When Ti3CoAu (Cmcm) is calculated with r2SCAN, the cell volume per atom is 15.5 A^3/atom.